crystal  symmetry  system  theory  remark  ΔE<sub>sub</sub> [eV]
Si<sub>8</sub>Ge<sub>3</sub>Sn<sub>5</sub>  P1  As on the Sn site (As<sub>Sn</sub>) (next to 1 Ge and 3 Si), 1 in 10  r2SCAN meta-GGA  doubtful  0.47
Bi<sub>2</sub>Pd  Pa-3  Pb on the Bi site (Pb<sub>Bi</sub>), 1 in 16  optB86b-vdW  doubtful: it includes the strain energy of another functional's geometry  0.20
CaCu<sub>8</sub>Zn<sub>4</sub>  C2/m  Hg on the Zn site (Hg<sub>Zn</sub>), 1 in 8  DFT (PBEsol)  -  0.72
SrRhPdP<sub>2</sub>  I-4m2  Zn on the Pd site (Zn<sub>Pd</sub>), 1 in 5  r2SCAN+SOC  doubtful: it includes the strain energy of another functional's geometry  0.76
Se<sub>2</sub>Cl  C2/m  Te on the Se site (Te<sub>Se</sub>) (3-fold site), 1 in 24  r2SCAN+D3(BJ)  -  -0.25
Heusler MnCo<sub>2</sub>Si  -  Sb on the Si site (Sb<sub>Si</sub>), 1 in 8  PET-OMat-S (machine-learned potential)  -  1.85
PtAgBi<sub>6</sub>  R-3  Cd on the Ag site (Cd<sub>Ag</sub>), 1 in 4  r2SCAN+SOC  -  -0.18
ZrNiGa  P-62m  Y on the Zr site (Y<sub>Zr</sub>), 1 in 9  PET-OMat-S (machine-learned potential)  -  0.10
BaAu<sub>2</sub>SnS<sub>4</sub>  C222<sub>1</sub>  In on the Sn site (In<sub>Sn</sub>), 1 in 4  DFT (PBEsol)  -  0.24
La<sub>2</sub>Ir<sub>4</sub>AsP<sub>3</sub>  P-4m2  Pb on the As site (Pb<sub>As</sub>), 1 in 4  MS0  doubtful: it includes the strain energy of another functional's geometry  3.13
SrCu2O3  Cmmm  Cd substituting for Sr, 1 in 6  BLYP  -  4.81
Pd<sub>9</sub>Al<sub>2</sub>Bi  P4/mmm  Sn on the Bi site (Sn<sub>Bi</sub>), 1 in 4  r2SCAN meta-GGA  -  -1.15
Ga<sub>7</sub>P<sub>6</sub>As  R3m  Si on the Ga site (Si<sub>Ga</sub>) (site 6 of 7), 1 in 21  r2SCAN+rVV10  -  1.79
Ruddlesden-Popper Ba<sub>2</sub>ZrO<sub>4</sub>  -  In on the Zr site (In<sub>Zr</sub>), 1 in 5  MS0  doubtful: it includes the strain energy of another functional's geometry  7.82
Sc<sub>5</sub>Si<sub>2</sub>Sb  Fmmm  Lu on the Sc site (Lu<sub>Sc</sub>) (4-fold site), 1 in 20  PET-OMAD-S (machine-learned potential)  -  0.38
FeZn<sub>6</sub>  Fm-3m  Co on the Fe site (Co<sub>Fe</sub>), 1 in 4  DFT (PBEsol)  -  -0.01